LDA run on AgIn, (100) film, about 7 Å thick (on the ordered crystal's own axes) finished: workfunction = 4.34 eV
r2SCAN+rVV10 run on Al2CO (P-6m2) finished: calculated maximum bandgap in the neighbourhood of the Fermi energy = 2.425 eV, calculated occupied-unoccupied gap = 2.425 eV
HSE06 run on CdCl2-type CoCl2, sheet, number of layers: 1 finished: net spin moment = 1.00 μB/atom
HSE06 run on Ge2Sc2SeTe4(010) slab (Cm), 11.5-Å-thick slab finished: calculated direct gap Eg,dir = 1.887 eV
PBE run on L12 PdAu3(111) slab, 7.1-Å-thick slab finished: mean nearest-neighbor separation = 2.874 Å, height difference between the highest and lowest nuclei in the film = 4.764 Å, min. internuclear distance = 2.856 Å
r²SCAN run on RhAl3(110) slab (P4/mmm), 8.1-Å-thick slab (remark: doubtful: it includes the strain energy of another functional's geometry) finished: E_surf = 1.65 J/m²
PET-OMat-S (machine-learned potential) run on CdMnSeTe (R3m) (remark: not the ground state) finished: elastic modulus C44 = 10.53 GPa
PBEsol run on GaAl2PAs2(11-20) slab (P3m1), 7.9-Å-thick slab finished: calculated direct gap Eg,dir = 1.355 eV